compound	space group	case	theory	remark	formation energy [eV]
LaIrCoSi$_2$	I-4m2, No. 119	neutral Si on the Co site ($\mathrm{Si_{Co}}$), vs. pure elements, 25 atoms/cell	HSE	doubtful: it includes the strain energy of another functional's geometry	1.21